Calculations on perovskite SrTiO3 with 6 Sn for Ti in 8 formula units (one quasi-random cell, stress-free, space group P21, pseudocubic axes a ≤ b ≤ c, single domain at 0 K and fixed strain) with GGA-PBEsol (remark: the same calculation in r2SCAN+rVV10 missed its lab check; omits the quantum motion that keeps real SrTiO3 non-polar) yield an avg. static dielectric constant κ of 23.9, a static dielectric constant ε_0 in the a direction of 25.2, a static permittivity ε_b of 23.6 and a total (ionic + electronic) dielectric constant in the c direction of 22.9.